crystal; case; theory; density of states within about 0.2 eV of the Fermi level [states/eV per atom]
TaNbC2; (10-10) film, about 8 Å thick; DFT (PBEsol); 0.393